Computed values

Formula  Symmetry  Case  Theory  Remark  Result
rutile modification of TiO<sub>2</sub>  -  film orientation: (001), biaxial strain: 0%, space group: P42/mnm, axes: ideal rutile cell with a ≤ b  r2SCAN+rVV10  not checked against measurements  lattice constant a 4.584 Å; lattice constant b 4.584 Å; lattice constant c 2.951 Å; volume per formula unit 31.00 Å³
Al(CH3CH(CH2)CH3)2(N(CH3)2) adsorbed on Al-terminated Al3Ta(110)  -  -  optB88-vdW//rev-vdW-DF2  the same calculation in rev-vdW-DF2 missed its lab check on binding energies  harmonic free energy of adsorption at 10 Pa (200 °C) -0.56 eV; harmonic free energy of adsorption at 10 Pa (300 °C) -0.23 eV; harmonic free energy of adsorption at 10 Pa (400 °C) 0.09 eV
*SiHF<sub>2</sub> → *SiF<sub>2</sub> + *H on NbSi<sub>2</sub>(10-12) (Si-terminated)  -  -  harmonic transition-state theory on r2SCAN+rVV10//rev-vdW-DF2  the same calculation in rev-vdW-DF2 missed its lab check on barriers  log10 of the forward rate constant in s⁻¹ (200 °C) 11.1; log10 of the forward rate constant in s⁻¹ (300 °C) 11.5; log10 of the forward rate constant in s⁻¹ (400 °C) 11.8; log10 of the backward rate constant in s⁻¹ (300 °C, per site at unit coverages) 8.8
4H-SiC  P6<sub>3</sub>mc  defect pair of gallium incorporated on the silicon sublattice and a carbon monovacancy (Ga<sub>Si</sub>–V<sub>C</sub>), Si at the h site, C at the k site, total moment 1 μB for q = 0 and 0 μB for q = -1, metastable geometry for q = 0  DFT-HSE06  -  transition level above valence band (0/-1) 2.45 eV; transition level below conduction band (0/-1) 0.69 eV
interstitial Sc in amorphous InGaZnO<sub>4</sub>  -  charge state +3, averaged over the lowest-energy site in each cell  DFT-r2SCAN  this method missed its lab check; a learned potential made the glass  distance from Sc to its nearest atom 2.02 Å
gas-phase DI process e⁻ + MoF<sub>4</sub>(OH) → 2e⁻ + MoF<sub>4</sub>⁺ + OH  -  -  CCSD(T)//ωB97X-D3(BJ)  not checked against measurements; some of this molecule's thresholds have a large triples correction  thermochemical threshold energy at 0 K 12.94 eV
diamond-cubic Ge  Fd-3m  interstitial F next to interstitial H, at the measured lattice, charge 0, atom: F with 1 Ge at 1.90 Å, part of the defect  DFT-r2SCAN  -  Bader charge of F (ground state) -0.82 e
fluorinated (-111) facet of m-HfO<sub>2</sub> carrying 18.3 F per square nanometre  -  ligand transfer F* + AlCl(CH3)2 → CH3* + AlFCl(CH3), which hands CH3 to a top Hf atom (originally bonded to 5 F and 3 O; already with 2 CH3 in place of as many F), 1.31 nm² surface cell  r2SCAN+rVV10  not checked against measurements; a surface atom is also pulled from its site; the starting surface has a lower form; the surface is metastable, as it has a lower form  reaction energy (from the separated reactants to the separated products) 1.20 eV; reaction energy (from the separated reactants to the adsorbed products, before desorption) -1.10 eV; desorption energy of the gaseous product 2.29 eV
GeCl4 adsorbed on bare Ir(111)  -  coverage 0.98 per nm², intact  r2SCAN+rVV10  partly dissociated, with a bond stretched by over 18%; at best metastable, as a reacted form is lower in r2SCAN+rVV10  shortest bond from adsorbate Ge to surface Ir 2.40 Å; shortest bond from adsorbate Cl to surface Ir 2.39 Å; largest change in Ge-Cl bond length on adsorption 0.440 Å
a-Si<sub>3</sub>N<sub>4</sub> with 4.3 NH<sub>2</sub>/nm² and 4.3 NH/nm²  -  CF3COOH adsorbed, 1.16 nm² supercell  optB88-vdW//r2SCAN+rVV10  not checked against measurements; one patch of a glass that a learned potential made; the slab has a lower form  molecular adsorption energy (negative if bound) -0.99 eV
gas-phase dissociative ionization e⁻ + ScCl2(NEtMe) → ScCl(NEtMe) + Cl⁺ + 2 e⁻  -  -  B2GP-PLYP-D3(BJ)//ωB97X-D3(BJ)  not checked against measurements  thermochemical threshold energy at 0 K 18.30 eV
t-ZrO<sub>2</sub>:Y (P42/nmc) with 6.25% Y on the cation sublattice and 1.56% charge-compensating V_O on the O sublattice  -  ε<sub>xx</sub> = ε<sub>yy</sub> = -3% referred to the polar phase's (111) plane, this phase's own lowest-energy orientation, one SQS realization, Zr<sub>30</sub>Y<sub>2</sub>O<sub>63</sub>  r2SCAN+rVV10  not checked against measurements; the tetragonal cell is distorted, and is tetragonal only on average  mean optical permittivity 4.97
Si(100)-(2×1), with one F on each dimer atom  -  etch step (*Ge)2(*SiF)SiF → the surface without it + SiF2(g) (SiF2 leaving, with its neighbour's F; Ge in place of two of the site's Si neighbours), 1.18 nm² cell  r2SCAN+rVV10  this method missed its lab check on barriers; for the first to leave a perfect terrace; the products lie above the transition state; the saddle covers only part of the step  activation barrier 3.90 eV; overall barrier (largest rise from any state to a later one, desorption included) 4.57 eV
amorphous phase of In-Ga-Zn-O with 3:1:2 cation stoichiometry  -  O atom (bonded to 2 In and 2 Zn at 1.96 to 2.13 Å), defect-free, melt-quenched sample 4  HSE06 on r2SCAN geometries  such values missed their lab check; a learned potential made the glass  quadrupole coupling C_Q of ¹⁷O 0.99 MHz
CuCl + AlH<sub>3</sub> → CuH + AlH<sub>2</sub>Cl (gas-phase ligand exchange)  -  -  PW6B95-D3(BJ)//ωB97X-D3(BJ)  not checked against measurements  reaction enthalpy at 298 K -44.3 kJ/mol
gas-phase dissociation AlH(NMe3)⁺ → Al(NMe3)⁺ + H  -  -  ωB97M-V//ωB97X-D3(BJ)  not checked against measurements  dissociation energy at 0 K 1.34 eV
HCl adsorbed on fluorinated bixbyite Y2O3(111), with 9.3 F per nm²  -  coverage 0.52 per nm², intact  RPBE-D3//r2SCAN+rVV10  not checked against measurements; one of several forms of this termination; at best metastable, as a reacted form is lower in r2SCAN+rVV10; a bond of the surface opens  adsorption energy (negative if bound) -0.32 eV
bare, unpassivated (110) NiAl  -  P atom (bonded to 3 Cl, and to Ni of the surface) of intact adsorbed PCl3, θ = 1.08 nm⁻²  r2SCAN on r2SCAN+rVV10 geometries  at best metastable, as a reacted form is lower  Bader charge of P (ground state) 1.41 e; Bader charge of P (with the core hole, counting its charge) 0.57 e; adsorbate's gain of Bader electrons with the core hole (which overstates the charge transfer) 1.07
Mo  Im-3m  randomly located carbon interstitial defects (C_i), c = 6.0/100 per lattice site, no phonons, direction-averaged  LDA + Kubo-Greenwood on PBEsol geometries  not checked against measurements  residual resistivity 32.6 μΩ cm; residual resistivity per defect concentration 5.4 μΩ cm per % of sites
the reaction cyclo[C(CCH2)CCCHCH]* → CH2CC(C)CHCHC* on Ni/Si-terminated NiSi(111)  -  -  harmonic transition-state theory on rev-vdW-DF2  this method missed its lab check on barriers; the surface itself rearranges; the barrier may be too low, as DFT didn't follow the whole path; a much lower path may exist  log10 of the forward rate constant in s⁻¹ (200 °C) -9.0; log10 of the forward rate constant in s⁻¹ (300 °C) -5.3; log10 of the forward rate constant in s⁻¹ (400 °C) -2.6; log10 of the backward rate constant in s⁻¹ (300 °C) 4.0
ZnGaInO<sub>4</sub>  P2/m  defect pair of a zinc-on-gallium antisite defect and a zinc-on-gallium antisite defect (Zn<sub>Ga</sub>–Zn<sub>Ga</sub>), no cation disorder, lowest-energy defect geometry at each charge  DFT-HSE06  the supercell may bias an open shell's anisotropy; not checked against measurements  lowest principal value of the elastic dipole (positive if it expands the crystal) (charge +1, Fermi level at the valence band top) 9.6 eV; middle principal value of the elastic dipole (positive if it expands the crystal) (charge +1, Fermi level at the valence band top) 11.8 eV; highest principal value of the elastic dipole (positive if it expands the crystal) (charge +1, Fermi level at the valence band top) 12.7 eV
an isolated pair of neutral Mg and Rb atoms  -  lowest electronic state found, relative to the separate atoms  scalar-relativistic MP2  not checked against measurements  interaction energy (2.2 Å apart) 3.331 eV; interaction energy (2.4 Å apart) 2.210 eV; interaction energy (2.6 Å apart) 1.439 eV; interaction energy (2.8 Å apart) 0.905 eV; interaction energy (3 Å apart) 0.545 eV; interaction energy (3.25 Å apart) 0.268 eV
2L Ga<sub>2</sub>Se<sub>3</sub> (α-In<sub>2</sub>Se<sub>3</sub> type, fourfold sides outward, AbBcA BaCcB)  -  anion positions in capital letters, lowest atomic plane first  r2SCAN+rVV10  not checked against measurements  calculated band gap 1.31 eV
AlCl₂⁻ formation from gaseous Al(GeH₃)Cl₂ by electron-induced dipolar dissociation with loss of GeH₃⁺  -  -  ωB97M-V//ωB97X-D3(BJ)  not checked against measurements  thermochemical threshold energy at 0 K 8.44 eV